Within DD-PBE0 on HSE06 geometries, the Fe–In complex (Fe_Ga–In_Ga) in β-Ga2O3 (charge 0, spin 5/2, on the Ga site with 6 O at a mean 2.00 Å and the Ga site with 6 O at a mean 2.00 Å, about C1 symmetry, nucleus: O with 1 Ga at 1.82 Å, 1 Fe at 1.94 Å and 1 In at 2.10 Å, 1.94 Å from the atom with the most spin) is found to have an isotropic ¹⁷O hyperfine coupling a of -14.1 MHz, an axial ¹⁷O hyperfine coupling b (A∥ = a + 2b) of -2.34 MHz, a quadrupole coupling eQVzz/h of ¹⁷O of 3.90 MHz and a net spin on the atom (in its Voronoi cell) of 0.138 electrons.

Within transition-state theory on r2SCAN+rVV10, the reaction O-W(NtBu)2(NMe2)* + N2H4 → O-W(NtBu)2(NHNH2)* + HNMe2 (co-reactant's ligand exchange; following O-H* + W(NtBu)2(NMe2)2 → O-W(NtBu)2(NMe2)* + HNMe2; the grafted W is bonded to one O of the surface) on low-cristobalite SiO2(101) carrying 4.9 single (Q³) SiOH groups per 100 Å² (1.63 nm² supercell) (remark: this method missed its lab check on barriers; a higher saddle may lie on the way; a lower path may exist) is found to have a log10 of the rate of crossing the barrier in s⁻¹ (from the gas at 1 Torr, per free site, 100 °C) of -2.4, a log10 of the rate of crossing the barrier in s⁻¹ (from the gas at 1 Torr, per free site, 200 °C) of -1.6, a log10 of the rate of crossing the barrier in s⁻¹ (from the gas at 1 Torr, per free site, 300 °C) of -1.1, a log10 of the rate of crossing the barrier in s⁻¹ (from the gas at 1 Torr, per free site, 400 °C) of -0.7, a log10 of the rate constant of crossing the barrier in s⁻¹ (from the adsorbed state, 100 °C) of -0.5 and a log10 of the rate constant of crossing the barrier in s⁻¹ (from the adsorbed state, 200 °C) of 2.4.

Vanadium substituting for Ga in cubic GaSb (energetically preferred configuration in each charge state) was studied in r2SCAN (remark: not checked against measurements), where its relaxation volume (charge -1, Fermi level at the valence band top) equals 3.9 Å³, its relaxation volume (charge -1, Fermi level at the conduction band bottom) equals -18.7 Å³, its slope of the formation energy with tensile biaxial strain in the (001) plane (charge -1, Fermi level at the valence band top) equals -15 meV/%, its slope of the formation energy with tensile strain under uniaxial stress along [110] (charge -1, Fermi level at the valence band top, minimum over orientations) equals -21 meV/% and its slope of the formation energy with tensile strain under uniaxial stress along [110] (charge -1, Fermi level at the valence band top, maximum over orientations) equals 6 meV/%.

A hydroxyl's O at interstitial H (charge -1; with two electrons trapped on metals) in amorphous phase of In-Ga-Zn-O with 1:4:1 cation stoichiometry was studied in LAK on r2SCAN geometries (remark: such values missed their lab check; a learned potential made the glass; some sites may ionize in a larger cell; some sites aren't minima in HSE06; most sites include a lasting rearrangement of the glass; most sites are probably less stable than at charge +1), where its size of the quadrupole coupling C_Q of ¹⁷O (mean over 34 sites) equals 5.89 MHz, its size of the quadrupole coupling C_Q of ¹⁷O (lowest of 34 sites) equals 2.47 MHz, its size of the quadrupole coupling C_Q of ¹⁷O (highest of 34 sites) equals 7.50 MHz, its scatter (1σ) of the size of the quadrupole coupling C_Q of ¹⁷O (over 34 sites) equals 1.18 MHz, its size of the quadrupole coupling C_Q of ¹⁷O (mean over the 7 sites where it's bonded to 2 Ga) equals 6.42 MHz and its size of the quadrupole coupling C_Q of ¹⁷O (mean over the 7 sites where it's bonded to 1 In and 1 Ga) equals 6.17 MHz.

Within B3LYP-D4/C-PCM, intermediate 2 of the aqueous SiF3-N(SiH3)2 + HF2⁻ reaction (silicon nitride cluster model, Si–N cleavage) (6 further explicit waters, etchant at 1 mol/L, associative path; at this point: adduct) is found to have a Si-N distance (bond to the leaving group) of 1.829 Å.

the reaction RuH(PF3)3* → Ru(PF3)3* + H* on Al/Ru-terminated RuAl(110) was studied in optB88-vdW//rev-vdW-DF2 (remark: the same calculation in rev-vdW-DF2 missed its lab check; the saddle has no imaginary mode on a rigid slab), where its activation barrier from the adsorbed reactant equals 0.02 eV.

Cr replacing Al at an edge-type threading dislocation with an a-type Burgers vector in AlN in P63mc, No. 186 (Burgers vector 1/3⟨11-20⟩, line along [0001], glide plane (1-100), core structure: 4 ring, one defect per 10.0 Å of line) was studied in HSE06 on r2SCAN geometries (remark: the same calculation in r2SCAN missed its lab check in Si; the clean core has a lower form, which was corrected for), where its binding energy to the dislocation (positive if they attract, charge 0) equals 2.00 eV, its binding energy to the dislocation (positive if they attract, charge +1) equals 0.69 eV and its binding energy to the dislocation (positive if they attract, charge -1) equals 2.57 eV.

Within PBEsol, polar orthorhombic (Pca21) Hf0.25Zr0.75O2 with Al on 12.5% of the cation sites and compensating vacancies on 3.12% of the O sites (zero stress, one Zr21Hf7Al4O62 special quasirandom structure (SQS)) (remark: not checked against measurements; a more distorted form of the stress-free polar phase is lower) is found to have a lattice constant a of 5.222 Å, a lattice constant b of 5.010 Å and a lattice constant c of 5.055 Å.

Within r2SCAN+rVV10, the band of the N-Hf stretch of Hf bonded to three Cl and N (mixed with the Ti-N stretch of N bonded to Hf and five Ti; one mode per cell) at the reacting site after the step HfCl4 → HfCl3* + Cl* on bare TiN(100) surface (cell area 1.2 nm²) (remark: such values missed their lab check in r2SCAN+rVV10; the product may have lower forms) is found to have a harmonic wavenumber of 595 cm-1.

the reaction Ru(cymene)(chd)* → Ru(cyclo[C(CH(CH3)2)CHCHC(CH2)CHCH])(chd)* + H* on Ru(0001) precovered with 5.0 O per nm² (1.59 nm² cell, chd: 1,3-cyclohexadiene, cymene: p-cymene) was studied in harmonic transition-state theory on r2SCAN+rVV10//rev-vdW-DF2 (remark: the same calculation in rev-vdW-DF2 missed its lab check on clean surfaces' barriers; any barrier to entering the layer is left out; may be too fast, as any rise to the separated fragments isn't counted), where its log10 of the reaction probability per collision from the gas (300 °C, if the layer doesn't block it) equals 0.0.

Ag in Fm-3m, No. 225 (under [111] uniaxial tensile stress) was studied in r2SCAN (remark: past the first instability in r2SCAN), where its strain energy (at 22.5% tensile strain) equals 198.5 meV/atom, its strain energy (at 23.8% tensile strain) equals 213.9 meV/atom and its strain energy (at 25% tensile strain) equals 229.0 meV/atom.

La on Al's site in InAlP2 in P-4m2 (with the pure elements as reservoirs) was studied in rev-vdW-DF2 with HSE06 band edges (remark: not converged with the cell's size; not checked against measurements), where its formation energy with Fermi level in mid gap equals 0.33 eV and its most stable charge with Fermi level in mid gap equals 0.00 e.

A Zn atom (neighbours O at 1.92, 1.96 and 2.00 Å; H at 1.65 Å; nearest metal Zn at 2.62 Å; 1.65 Å from the defect) at an O vacancy holding one H (charge +1; as H on metal; the missing O was bonded to 1 Ga and 3 Zn; nearest metals Zn at 1.8 Å, Zn at 1.9 Å, Zn at 2.8 Å, Ga at 3.0 Å and Zn at 3.2 Å) in amorphous Ga-Zn oxide (Ga:Zn = 1:2) was studied in LAK on r2SCAN geometries (remark: such values missed their lab check; a learned potential made the glass; includes a lasting rearrangement of the glass), where its quadrupole coupling C_Q of ⁶⁷Zn equals 13.3 MHz and its field-gradient asymmetry η equals 0.21.

migration of the O atom from a deeper site toward the Si-terminated (10-12) surface of NbSi2 (areal density 1.0 O atoms/nm², from the strongest binding site no more than 2.15 Å below the surface to the strongest one on it) was studied in BEEF-vdW on rescaled rev-vdW-DF2 geometries (remark: not checked against measurements; the saddle leads to a state with a displaced host atom), where its overall barrier (without zero-point energy) equals 0.08 eV.

Within HSE06 ΔSCF on r2SCAN+rVV10 geometries, a C atom (bonded to 3 H and O; one of 4 alike) of intact adsorbed Ti(OMe)4 on hydroxylated α-Al2O3(0001), with 15.3 bridging OH per nm² (coverage 0.73 per nm²) (remark: not checked against measurements) is found to have a core-level C 1s binding-energy shift (relative to C bonded to 3 H and O in gaseous Ti(OMe)4) of -0.92 eV.

A Zn atom (bonded to 4 O and 1 H; to 4 O without the defect; 2.00 Å from the defect) at interstitial H (charge -1; as H on metal; nearest metals In at 1.8 Å, Ga at 2.0 Å, Zn at 2.0 Å, Ga at 2.8 Å and Ga at 3.1 Å) in amorphous phase of In-Ga-Zn-O with 3:2:1 cation stoichiometry was studied in LAK on r2SCAN geometries (remark: such values missed their lab check; a learned potential made the glass; usually not the lowest form at this charge), where its quadrupole coupling C_Q of ⁶⁷Zn equals -13.3 MHz.

Cl loss from adsorbed NiCl2 to give NiCl* and Cl* on Ni/Si-terminated NiSi(111) with 7.8 atoms/nm² of predeposited Ni (surface cell area 1.16 nm²) was studied in rev-vdW-DF2 (remark: the barrier may be too high, as the path starts above the reactants' lowest state; the saddle has no imaginary mode on a rigid slab), where its Ni-Cl distance in the transition state (breaking bond) equals 3.72 Å, its net Bader charge on the adsorbate in the transition state equals -1.10 e and its zero-point correction to the forward barrier equals -0.01 eV.

Within r2SCAN, Nd-doped Pbcn HfO2 (6.25 cat.% Nd) with compensating O vacancies on 1.56% of O sites (polar-phase (001) in-plane lattice, ε∥ = -2%, this phase in its lowest-energy epitaxial orientation, single quasirandom Hf30Nd2O63 supercell) (remark: not checked against measurements) is found to have an energy relative to the polar Pca21 film of 9.0 meV per formula unit.

Within HSE06, a Ga vacancy near the interface of Al2SiO5 on GaN(0001) (4.1 Å into the GaN from interface 2, the N face, (000-1), of GaN against Al2SiO5, at a site bonded to 4 N) (remark: one site in one model; this method missed its lab check) is found to have a vertical level above valence band of GaN (charge 0 to -1) of 2.07 eV, a relaxation energy after the vertical transition (charge 0 to -1) of 0.55 eV, a vertical level above valence band of GaN (charge -1 to 0) of 0.98 eV, a relaxation energy after the vertical transition (charge -1 to 0) of 0.55 eV and a mass-weighted displacement ΔQ between the charge states (0/-1) of 1.8 amu^½ Å.

Within r2SCAN on HSE06 geometries, Mn substituting for Hf (Mn_Hf) in zircon-type HfSiO4 (charge 0, spin 3/2, about C2v symmetry, nucleus: O with 1 Si at 1.64 Å, 1 Mn at 2.10 Å and 1 Hf at 2.27 Å, 2.1 Å from the atom with the most spin, mean of 2 alike) (remark: in a test radical the isotropic part was over 25% off the all-electron value) is found to have an isotropic ¹⁷O hyperfine coupling a of -6.98 MHz and an axial ¹⁷O hyperfine coupling b (A∥ = a + 2b) of 1.86 MHz.

Within r2SCAN ΔSCF on r2SCAN+rVV10 geometries, a Cl atom (bonded to Al of the surface) of reacted SiHCl3 (split into Cl2HSi (on Al) and Cl (on Al)) on clean Al(111) surface (θ = 0.91 nm⁻²) (remark: its lab check passed, but had no case like this; other products may be lower) is found to have a core-level Cl 2p3/2 binding energy (from the Fermi level, calibrated to one measured line) of 198.15 eV.

Si2H6 adsorbed on bare InP(110) (coverage 0.68 per nm², intact) was studied in rev-vdW-DF2//r2SCAN+rVV10 (remark: the same calculation in r2SCAN+rVV10 missed its lab check), where its adsorption energy (negative if bound) equals -0.54 eV.

Within PBEsol ΔSCF on r2SCAN+rVV10 geometries, a surface Zr atom (bonded to 6 O, and to O of the adsorbate; 1.1 Å below the adsorbate-free surface's top heavy atom; one of 3 alike) beside reacted Ti(OiPr)4 (split into C9H21O3Ti (on O and Zr) and C3H7O (on Zr)) on bare monoclinic ZrO2(-111) (coverage 0.56 per nm²) (remark: its lab check passed, but had no case like this; its calibration, in a metal, may not carry over; other products may be lower; less sure for a transition metal in a compound) is found to have a core-level Zr 3d5/2 binding energy (from the vacuum level of the adsorbate-free surface, calibrated to one measured line) of 186.37 eV.

Within r2SCAN, an O atom (bonded to 3 In; 3.70 Å from the defect) at interstitial H (charge -1; as H on metal; nearest metals In at 1.9 Å, In at 2.7 Å, In at 2.9 Å, In at 3.1 Å and In at 3.2 Å) in a-In2O3 (remark: not checked against measurements; a learned potential made the glass; usually not the lowest form at this charge; without the cell's charged background, about 0.2 eV higher per unit of positive charge; with the core hole its sign may differ) is found to have an initial-state O 1s binding-energy shift (relative to its element's mean in the defect-free film) of -0.35 eV and an initial-state O 1s binding-energy shift (relative to the same atom without the defect) of 0.00 eV.